Simulation summary

ZrFeRhGa (F-43m) by MACE-MPA-0 (machine-learned potential) -> lowest optical phonon at the zone centre (negative if imaginary) 156.4 cm⁻¹
Mg2SiGeP4 (I-4, tetragonal) by SG4 -> volume 21.1 Å³ per atom
Al4PSb3 (I-42m) by MACE-MPA-0 (machine-learned potential) -> volume 27.1 Å³ per atom
MnNb5 (Cmmm, orthorhombic) by PET-OMat-S (machine-learned potential) -> lowest optical phonon at the zone centre (negative if imaginary) 114.1 cm⁻¹
HgTl2PbBr4 (C2/m), -2.25% biaxial strain in the (010) plane by HSE06 -> calculated band gap 2.44 eV
Ta6C3N (R3, rhombohedral) by r2SCAN -> density of states within about 0.2 eV of the Fermi level 0.431 states/eV per atom
GdAuF6 (R-3) by PBEsol (remark: doubtful) -> hole mass (harmonic mean over directions) 1.822 m_e
YMoN3 (Cmcm) by PBEsol -> elastic Debye temperature 501.0 K
ZrTi2Ru (P4mm) by PET-OMAD-S (machine-learned potential) -> bulk modulus 127 GPa
SrPbAlNbO6 (F-43m) by WC (remark: doubtful: it includes the strain energy of another functional's geometry) -> energy of mixing from Sr2AlNbO6 and Pb2AlNbO6 in the Fm-3m structure -0.908 meV/atom
Hf2N2S (Immm), -3.6% uniaxial strain along [010] by HSE06 -> calculated smallest direct gap 3.316 eV
ScGaZnO4 (R3m), +1.5% biaxial strain in the (0001) plane, other dimensions held by r2SCAN -> static permittivity 15.9
ordered In0.75Al0.25As (R3m, rhombohedral), uniaxial ε_[11-20] = +2.4%, ε_⊥ = 0 by HSE12s -> calculated smallest direct gap 0.708 eV, energy relative to the unstrained cell 5.359 meV/atom, uniaxial stress, positive in tension 2.608 GPa
In2Al2AsN3 (P3m1) by rev-vdW-DF2 (remark: doubtful: it includes the strain energy of another functional's geometry) -> energy of formation -0.51 eV per atom
Ti2ZrSe6 (R-3, rhombohedral), +4.5% (0001) biaxial strain, out-of-plane dimension fixed by GFN1-xTB (tight binding) (remark: doubtful: it relaxed to a cell whose proportions differ from the given one's by over 8%; without LO-TO splitting) -> top optical phonon 210 cm⁻¹
TiSn2S2Se4 (P-3m1, trigonal), -1.5% biaxial strain parallel to (0001) by MACE-MPA-0+D3(BJ) (machine-learned potential) -> energy relative to the unstrained cell 4.596 meV/atom, mean in-plane stress, positive in tension -2.167 GPa